First-principles data

1. dimerized Si(100) (2×1) with a monolayer of Cl, one on each dimer atom, surface Si atom (bonded to 3 Si, and to C of the adsorbate; 1.9 Å below the adsorbate-free surface's top heavy atom) beside reacted Hf(MeCp)2Me(OMe) (split into C13H17ClHfO (with Cl from the slab, with no bond to the surface) and CH3 (on Si)), coverage 0.42 per nm²: r2SCAN+rVV10 (remark: other products may be lower) d$_{min}$(Si–Si) 2.36 angstrom, longest Si–Si bond 2.41 angstrom, bond length between surface Si and adsorbate C 1.87 angstrom